First-principles data

## B1 C1 Hf1 Ti1 (Cmcm), (010) face
r²SCAN results
r2SCAN energy change on adsorption of NH3 without dissociation: -0.99 eV